Q: What does r²SCAN give for a neutral Cu interstitial in Zn3Se2Te (P3m1) (24-atom cell, from the pure elements)?
A: The formation energy is 2.57 eV.

Q: What does PBEsol give for a neutral Pt vacancy (11-fold site) in LaPt6Ga4 (P-6m2) (33-atom cell, from the pure elements)?
A: The formation energy is 1.43 eV.

Task: estimate the HSE06 result for neutral interstitial nitrogen (N(i)) in Ti3Mo2Al (P4/mmm) (24-atom cell, from the pure elements) (remark: doubtful: it includes the strain energy of another functional's geometry).
Answer: formation energy -2.29 eV

Task: estimate the PBEsol result for neutral antisite gallium on the tin sublattice (GaSn) in Y3NiGa3Sn2 (P31m) (27-atom cell, from the pure elements).
Answer: formation energy -0.04 eV

Task: estimate the PBEsol result for neutral antisite yttrium on the magnesium sublattice (YMg) in Mg3Y3PtGa2 (P31m) (27-atom cell, from the pure elements).
Answer: formation energy 0.21 eV

Task: estimate the rVV10 result for a neutral vacancy on the tellurium sublattice (VTe) (6-fold site) in ordered BiSbSe1.5Te1.5 (C2/m) (30-atom cell, from the pure elements).
Answer: formation energy 1.85 eV

Task: estimate the r²SCAN result for a neutral Ga interstitial in Ga6Ge5 (R-3c) (44-atom cell, Ga-rich).
Answer: formation energy 2.15 eV

Task: estimate the r²SCAN result for a neutral vacancy on the calcium sublattice (VCa) in CaTa2O6 (C2/m) (36-atom cell, from the pure elements).
Answer: formation energy 12.04 eV

Task: estimate the optB86b-vdW result for neutral antisite ruthenium on the bismuth sublattice (RuBi) in Zr6RuBi2 (P31m) (27-atom cell, from the pure elements) (remark: doubtful: it includes the strain energy of another functional's geometry).
Answer: formation energy 1.38 eV

Q: What does PBEsol give for a neutral vacancy on the strontium sublattice (VSr) in SrLaY2Co (P4/mmm) (30-atom cell, from the pure elements)?
A: The formation energy is 1.23 eV.

Q: What does LDA give for a neutral vacancy on the nitrogen sublattice (VN) (site 2 of 3) in B6N3P2As (P3m1) (48-atom cell, from the pure elements) (remark: doubtful: it includes the strain energy of another functional's geometry)?
A: The formation energy is 3.25 eV.

Q: What does SevenNet-l3i5 (machine-learned potential) give for a neutral vacancy on the palladium sublattice (VPd) (next to 12 Pd) in FePd7 (Fm-3m) (32-atom cell, Fe-rich)?
A: The formation energy is 0.86 eV.

Q: What does r2SCAN+rVV10+SOC give for a neutral sulfur self-interstitial (S(i)) in La5Pb3S (P63/mcm) (36-atom cell, from the pure elements) (remark: doubtful: it includes the strain energy of another functional's geometry)?
A: The formation energy is -2.40 eV.

Q: What does PBEsol give for a neutral vacancy on the hafnium sublattice (VHf) (site 3 of 3) in Hf3Nb3TiC7 (Cm) (42-atom cell, from the pure elements)?
A: The formation energy is 8.23 eV.

Task: estimate the PBEsol result for a neutral silver self-interstitial (Ag(i)) in AgCu2BiF8 (I422) (24-atom cell, from the pure elements).
Answer: formation energy 1.29 eV

Q: What does PBEsol give for a neutral K vacancy (6-fold site) in K3TcC4N4O2 (P-1) (28-atom cell, from the pure elements) (remark: doubtful)?
A: The formation energy is 5.10 eV.

Task: estimate the TPSS result for a neutral vacancy on the tin sublattice (VSn) in ordered Mg1.5Cd0.5SnO4 (C2/m) (28-atom cell, from the pure elements) (remark: doubtful: it includes the strain energy of another functional's geometry).
Answer: formation energy 10.11 eV

Q: What does PET-OMat-S (machine-learned potential) give for a neutral Ag-on-Ca antisite in CaAgCu4 (F-43m) (24-atom cell, from the pure elements)?
A: The formation energy is 0.99 eV.

Q: What does PBEsol give for a neutral vacancy on the lanthanum sublattice (VLa) (next to 1 As, 2 S and 3 Te) in La8AsTe4S3 (R-3m) (32-atom cell, from the pure elements)?
A: The formation energy is 2.91 eV.

Q: What does SevenNet-l3i5 (machine-learned potential) give for neutral antisite antimony on the selenium sublattice (SbSe) (site 1 of 2) in La4SnSbSe2 (P2/m) (32-atom cell, from the pure elements)?
A: The formation energy is 1.66 eV.

Task: estimate the HSE06 result for a neutral vacancy on the germanium sublattice (VGe) (site 5 of 5) in ordered Sn0.25Ge0.75 (C2) (36-atom cell, Sn-rich) (remark: doubtful: it includes the strain energy of another functional's geometry).
Answer: formation energy 2.56 eV

Q: What does LDA give for a neutral V vacancy (8-fold site) in V5P3N (P63/mcm) (36-atom cell, from the pure elements) (remark: doubtful: it includes the strain energy of another functional's geometry)?
A: The formation energy is 1.03 eV.

Q: What does HSE06 give for a neutral vacancy on the titanium sublattice (VTi) (site 2 of 4) in WTi8CrC10 (C2/m) (40-atom cell, from the pure elements) (remark: doubtful: it includes the strain energy of another functional's geometry)?
A: The formation energy is 10.11 eV.

Q: What does HSE06 give for a neutral vacancy on the zirconium sublattice (VZr) in ZrCrGe (P31m) (27-atom cell, from the pure elements) (remark: doubtful: it includes the strain energy of another functional's geometry)?
A: The formation energy is 3.47 eV.